First-principles data

Within PBEsol, the Σ9 (221)[1-10] symmetric tilt grain boundary in rock-salt MgO (remark: from thin grains and few k-points, so it can be tenths of an eV off) is found to have a highest occupied level relative to the bulk valence band maximum of 0.71 eV and a lowest empty level relative to the bulk conduction band minimum of -1.11 eV. the Σ29 (520)[001] symmetric tilt grain boundary in diamond-cubic Si was studied in PBEsol (remark: from thin grains and few k-points, so it can be tenths of an eV off), where its highest occupied level relative to the bulk valence band maximum equals -0.17 eV and its lowest empty level relative to the bulk conduction band minimum equals 0.09 eV.